First-principles data

r2SCAN+U+rVV10 predicts that NaMnNpBr6 in P-31c has a formation energy from the elements of -1.6 eV atom⁻¹.